Crystal  Case  Functional  Remark  Thermochemical reaction threshold ΔE(0 K) [eV]
gas-phase ion-pair formation e⁻ + Mg(OH)(Me-amd) → Mg(Me-amd)⁺ + OH⁻ + e⁻  Me-amd: N,N'-dimethylacetamidinato  ωB97M-V//ωB97X-D3(BJ)  not checked against measurements  8.93